Calculated properties

r2SCAN+rVV10 on rev-vdW-DF2 geometries gives an ordered monolayer of the aminosilane C6H17NSi (O-H* + R-SiMe2(NMe2) → O-SiMe2R* + HNMe2, R = ethyl) on OH-terminated α-Al2O3(0001) with a bridging OH density of 15.3 nm⁻² (molecular coverage 2.04 nm⁻², 2 per periodic cell) (remark: this kind of calculation missed its lab check; such changes were mostly too negative) a Φ_coated − Φ_uncoated (step in E_vac at zero band bending) of 0.30 eV.

rev-vdW-DF2 predicts that an ordered monolayer of the phosphonic acid C12H27O3P (R-PO(OH)2 → RPO3* + H2, R = dodecyl) on unmodified ruthenium (0001) (molecular coverage 3.97 nm⁻², 1 per periodic cell) (remark: this kind of calculation missed its lab check; such changes were mostly too negative) has a coating-induced work function change of -1.18 eV.